hexagonal Au3Pd2Am (P6/mmm) | r2SCAN | N(E_F) 0.67 per eV per atom
triclinic VNICl3 (P-1) | r²SCAN+U+rVV10 | 3p-projected electron count per Cl site in the occupied bands 5.4 | occupied Cl 3p band center relative to the valence band maximum -2.63 eV
hexagonal PtSrSb (P-6m2) | r²SCAN+rVV10 | wavelength of the reflectance dip 510 nm | reflectance R(λ_dip) 33 %
cubic IrRuVMg (F-43m) | r2SCAN | d_NN(Mg–Ru) 2.62 Å | d_NN(V–Ir) 2.62 Å | d_NN(V–Ru) 2.62 Å
orthorhombic Bi3In3Ca2 (Pmmm) | r²SCAN+rVV10 | E_form -0.45 eV per atom
tetragonal Ga2CoHf (I4mm) | r2SCAN | CIELAB lightness 76 | colour parameter a* 1 | b* coordinate in CIELAB colour space -1 | CIELAB chroma 1
monoclinic NiMn3As4 (P2/m) | r2SCAN | net magnetization 0.87 T | spin polarisation at the Fermi level -7 %
tetragonal Al2Ag4Mg (I4/mmm) | r2SCAN | average Bader volume of Mg 6.1 Å3 | average Bader volume of Ag 24.4 Å3 | average Bader volume of Al 11.1 Å3